First-principles data

[DFT-PBEsol] AsF5ORb2 (space group I4mm, no. 107): enthalpy of formation = -2.4 eV/atom
[MS0] gamma-MnO2 (001) surface (space group C2/m, no. 12), 19.6 Å film (remark: not the ground state): calculated E_gap = 1.1 eV; vs expt.: bulk MnO2 (β): band gap 0.26 eV (thermal gap from intrinsic conduction, intrinsic conductivity vs temperature)